At the PBEsol level, CdHg3ZnTe5 (R3m) shows a volume of 33.1 Å³/atom.
According to PBEsol, intermetallic Pd9In2Sn (P-3m1) has a volume of 15.7 Å³/atom.
At the r2SCAN+D3(BJ) level, zinc indium titanium oxide (ZnIn2TiO6) (R3) shows a volume of 11.4 Å³/atom.
According to PET-OMAD-S (machine-learned potential), Na2CaPbBr6 (R3) has a volume of 31.7 Å³/atom.
According to r2SCAN+D4, CdMgSSe (Pmm2) (-1.5% equibiaxial strain in (001)) has a volume of 19.8 Å³/atom.
According to HSEsol, chromium tungsten silicide (CrWSi4) (F222) has a volume of 12.3 Å³/atom.
According to PET-OMAD-S+D3(BJ) (machine-learned potential), Br4I2Na2Te (C2/m) has a volume of 30.5 Å³/atom.
According to optB88-vdW, AsInSSe3 (P1) has a volume of 28.5 Å³/atom.